Simulation summary

formula  case  functional  remark  result
α-cristobalite SiO2(101) with 4.9 F per nm²  ligand transfer F* + Si(CH3)4 → CH3* + SiF(CH3)3, which hands CH3 to a top Si atom (originally bonded to 3 O and 1 F), 1.63 nm² cell  r2SCAN+rVV10  not checked against measurements  binding energy of the reactant on the surface before reaction (negative if bound) -0.35 eV; reaction energy from the separated reactants to the separated products -0.27 eV; reaction energy to the adsorbed products, referenced to the separated reactants, excluding desorption -0.63 eV; E$_{des}$ of the gaseous product 0.37 eV
clean Ge(001)-2×1, with its top layer of Si  reaction SiH3CH3(g) → SiH2CH3* + H* (dissociative adsorption) at the two atoms of one dimer (bare Si and bare Si), 2.56 nm² cell  rev-vdW-DF2//r2SCAN+rVV10  not checked against measurements  pre-reaction adsorption energy, negative when bound -0.51 eV; energy of reaction, from isolated reactants to product -2.04 eV